Computed values

r2SCAN with semicore states gives an In atom (bonded to 5 O at 2.06 to 2.26 Å) in amorphous 3:1:2 indium-gallium-zinc oxide (non-defective cell, melt-quench realization 6) (remark: such values missed their lab check, which had only other elements; a learned potential made the glass) a quadrupole coupling C_Q of ¹¹⁵In of -351 MHz.
LAK on r2SCAN geometries gives an O atom (bonded to 3 In and 1 Zn; 3.02 Å from the defect) at an O vacancy holding one H (charge +1; as H on metal; the missing O was bonded to 3 In and 1 Zn; nearest metals Zn at 1.8 Å, In at 2.1 Å, In at 2.3 Å, In at 2.6 Å and In at 3.4 Å) in amorphous indium-zinc oxide (2:1 In:Zn) (remark: such values missed their lab check; a learned potential made the glass) a quadrupole coupling C_Q of ¹⁷O of 3.08 MHz.